Simulation summary

With a mean-field microkinetic model on optB88-vdW//rev-vdW-DF2 (worse than guessing on published processes), we obtain for thermal ALD of Ru on Ru(0001) from Ru(chd)(CO)3, then O3, then H2 (doses: 10 Pa for 2 s then 100 Pa for 10 s then 100 Pa for 10 s, with 5 s purges, chd: 1,3-cyclohexadiene) (remark: this model missed its lab check; the model has no sink for the precursor's carbon, so any that stays limits growth; unlimited, CVD-like growth from an endless supply of gas, with solid C favoured) a net areal density of Ru atoms added per cycle at 200 °C of 1900 atoms/nm², a net areal density of Ru atoms added per cycle at 300 °C of 85000 atoms/nm² and a net areal density of Ru atoms added per cycle at 400 °C of 120000 atoms/nm².